Simulation summary

Ag3AuIn8 [#87] by PBEsol → E − E(P422 ordering) 0.954 meV per atom